First-principles data

## ordered Mg0.2Zn0.8Se0.4Te0.6 (R3m), uniaxial strain ε = +1% along [11-20]
MACE-MPA-0 (machine-learned potential) results
total energy per atom referenced to zero strain: 0.454 meV/atom
uniaxial normal stress (compression negative): 0.513 GPa

## ordered GaSc0.5Al1.5N2P (Cm), (001)-plane biaxial strain: +2%, cell clamped out of plane
MACE-MPA-0 (machine-learned potential) results
total energy per atom referenced to zero strain: 8.165 meV/atom
average in-plane normal stress (+ tensile, − compressive): 4.261 GPa

## Fe3AlN4 (R3m), (0001)-plane biaxial strain: +2.4%, cell clamped out of plane
MACE-MPA-0 (machine-learned potential) results
total energy per atom referenced to zero strain: 11.54 meV/atom
average in-plane normal stress (+ tensile, − compressive): 7.121 GPa

## Ta2Ir5RuGe4 (I4/mmm), ε_biax = +0.8% in the (001) plane
PET-MAD-S 1.6 (machine-learned potential) results
total energy per atom referenced to zero strain: 1.911 meV/atom
average in-plane normal stress (+ tensile, − compressive): 2.609 GPa

## ordered Ga0.6Al0.4P0.8Sb0.2 (Imm2), ε_biax = +1.5% in the (001) plane
PBEsol results
total energy per atom referenced to zero strain: 3.430 meV/atom
average in-plane normal stress (+ tensile, − compressive): 1.726 GPa

## Sn4Ge2Se3Te3 (P2/m), ε_biax = +1% in the (001) plane
r²SCAN results
total energy per atom referenced to zero strain: 1.223 meV/atom
average in-plane normal stress (+ tensile, − compressive): 0.768 GPa

## Nb7Co6 (R-3m), uniaxial strain ε = -1% along [1-100]
PET-OMAD-S (machine-learned potential) results
total energy per atom referenced to zero strain: 0.993 meV/atom
uniaxial normal stress (compression negative): -2.272 GPa

## MnFe2Pt2Pd5 (P4mm), ε_biax = -2.4% in the (001) plane
SevenNet-0 (machine-learned potential) results
total energy per atom referenced to zero strain: 5.929 meV/atom
average in-plane normal stress (+ tensile, − compressive): -3.074 GPa

## stannite Cu2ZnSiTe4 (I-42m), ε_biax = -3% in the (110) plane
r²SCAN results
total energy per atom referenced to zero strain: 17.18 meV/atom
average in-plane normal stress (+ tensile, − compressive): -3.441 GPa

## ZrTa2SnSe8 (P2/m), +2% uniaxial strain along [010], other dimensions held
rev-vdW-DF2 results
total energy per atom referenced to zero strain: 2.560 meV/atom
uniaxial normal stress (compression negative): 1.695 GPa

## Ba2HgAs2 (Cmc21), -2.4% biaxial strain in the (001) plane, other dimensions held
PBEsol results
remark: doubtful: two programs disagree under PBEsol
total energy per atom referenced to zero strain: 12.37 meV/atom

## Y2AgCd (P4/mmm), ε_biax = +1.2% in the (001) plane
PBEsol results
remark: doubtful
total energy per atom referenced to zero strain: 1.433 meV/atom